DFT results

Task: estimate the PBEsol result for LiMg14Ti (space group Amm2, no. 38).
Answer: DOS near E_F (about ±0.4 eV) 0.567 states/eV per atom, electron spin polarization in an energy window around E_F 3.78 % and largest local spin magnetic moment μ_spin 0.649 μ_B

Task: estimate the LAK result for TaV7N8 (space group Fmm2).
Answer: DOS near E_F (about ±0.4 eV) 0.126 states/eV per atom

Q: What does WC give for Ge7SiC8 (space group P3m1, no. 156)?
A: The DOS near E_F (about ±0.4 eV) is 0.171 states/eV per atom.

Task: estimate the PBEsol result for V5B2Si (space group I4/mcm, no. 140) (biaxially strained by -2% in the (001) plane).
Answer: DOS near E_F (about ±0.4 eV) 0.457 states/eV per atom, E(ε) − E(0) 15.64 meV/atom and mean in-plane stress (negative in compression) -11.57 GPa

Task: estimate the PBEsol result for VS (space group Cmcm).
Answer: DOS near E_F (about ±0.4 eV) 0.748 states/eV per atom

Q: What does LDA give for NbTi3O8 (space group C2/m, no. 12) (remark: doubtful)?
A: The DOS near E_F (about ±0.4 eV) is 0.362 states/eV per atom.

Task: estimate the PBEsol result for Nb5P6 (space group P6_3/mcm, no. 193) (biaxially strained by -0.75% in the (0001) plane).
Answer: DOS near E_F (about ±0.4 eV) 0.453 states/eV per atom, E(ε) − E(0) 1.447 meV/atom and mean in-plane stress (negative in compression) -1.726 GPa

Task: estimate the PBEsol result for MnCoGa2 (space group I4/mmm, no. 139) (-2.25% strain along the [001] axis, no transverse cell relaxation).
Answer: DOS near E_F (about ±0.4 eV) 0.680 states/eV per atom, largest local spin magnetic moment μ_spin 2.447 μ_B and uniaxial stress (tension positive) -4.261 GPa

Q: What does LDA give for Ti2NbN3 (space group C2/m)?
A: The DOS near E_F (about ±0.4 eV) is 0.418 states/eV per atom and the E − E(C2/m order, 50% unlike pairs) is -2.979 meV/atom.

Q: What does r2SCAN give for ZrTiN2 (space group P2/m, no. 10) (-1.2% axial strain in the [001] direction)?
A: The DOS near E_F (about ±0.4 eV) is 0.377 states/eV per atom, the E(ε) − E(0) is 1.855 meV/atom and the uniaxial stress (tension positive) is -4.604 GPa.

Task: estimate the PBEsol result for Ta2Mo2Co11Ni (space group Amm2) (-2.25% biaxial strain in the (001) plane, other dimensions held).
Answer: DOS near E_F (about ±0.4 eV) 0.862 states/eV per atom, electron spin polarization in an energy window around E_F -3.98 %, largest local spin magnetic moment μ_spin 0.217 μ_B and mean in-plane stress (negative in compression) -16.66 GPa

Q: What does PBE+D3(BJ) give for NbWTe4 (space group Pmn2_1, no. 31) (biaxially strained by +1.2% in the (100) plane)?
A: The DOS near E_F (about ±0.4 eV) is 0.387 states/eV per atom and the mean in-plane stress (negative in compression) is 1.368 GPa.

Task: estimate the PBE result for Ti3TaNb2C6 (space group P2/m, no. 10).
Answer: DOS near E_F (about ±0.4 eV) 0.302 states/eV per atom

Q: What does PBE give for Hf4CNS2 (space group P-3m1, no. 164)?
A: The DOS near E_F (about ±0.4 eV) is 0.325 states/eV per atom.

Task: estimate the PBE result for WRe3S4Te4 (space group P3m1, no. 156).
Answer: DOS near E_F (about ±0.4 eV) 0.581 states/eV per atom

Q: What does PBEsol give for beta-Ta (space group P4_2/mnm, no. 136) (-2% axial strain in the [001] direction)?
A: The DOS near E_F (about ±0.4 eV) is 0.850 states/eV per atom, the E(ε) − E(0) is 5.054 meV/atom and the uniaxial stress (tension positive) is -4.280 GPa.

Task: estimate the PBE result for Hf3Si3N8 (space group R-3m).
Answer: DOS near E_F (about ±0.4 eV) 0.051 states/eV per atom

Q: What does LDA give for Ti4V3MoN4 (space group Pmm2, no. 25) (biaxially strained by +1.5% in the (010) plane)?
A: The DOS near E_F (about ±0.4 eV) is 0.727 states/eV per atom.

Q: What does PBEsol give for TaAl5 (space group R-3c, no. 167) (+1.5% axial strain in the [0001] direction)?
A: The DOS near E_F (about ±0.4 eV) is 0.292 states/eV per atom and the uniaxial stress (tension positive) is 3.487 GPa.

Task: estimate the PBE+D3(BJ) result for AlB5N4P2 (space group P3m1).
Answer: DOS near E_F (about ±0.4 eV) 0.118 states/eV per atom

Task: estimate the optB88-vdW result for Hf5S6Se2Te2 (space group Cm) (+2% uniaxial strain along [100]) (remark: doubtful).
Answer: DOS near E_F (about ±0.4 eV) 0.118 states/eV per atom

Q: What does LDA give for spinel CuRh2S4 (remark: doubtful)?
A: The DOS near E_F (about ±0.4 eV) is 0.465 states/eV per atom.

Task: estimate the revTPSS result for Hf8C5 (space group R-3m, no. 166) ((0001) biaxial strain, ε_∥ = +2%, ε_⊥ = 0).
Answer: DOS near E_F (about ±0.4 eV) 0.405 states/eV per atom

Q: What does LAK give for HfTa2C3 (space group P2_1/m, no. 11)?
A: The DOS near E_F (about ±0.4 eV) is 0.251 states/eV per atom.